First-principles data

## BaPd3Ga2 (space group P6/mmm), Au substituting for Pd, 1 in 18
DFT-PBEsol results
density of states within about 0.4 eV of the Fermi level: 0.362 states/eV per atom

## BaIrO3 (space group C2/c), Lu substituting for Ba (10-fold site), 1 in 6
DFT-PBEsol results
density of states within about 0.4 eV of the Fermi level: 0.566 states/eV per atom

## Ti₄GeC₂Bi (space group P6̄m2, #187), neutral Bi-on-Ti antisite (site 2 of 2), 32-atom cell
DFT-PBEsol results
density of states within about 0.4 eV of the Fermi level: 0.588 states/eV per atom

## SrMo₂Si₂C (space group P4/mmm, #123), neutral interstitial Mo, 24-atom cell
DFT-PBEsol results
density of states within about 0.4 eV of the Fermi level: 0.494 states/eV per atom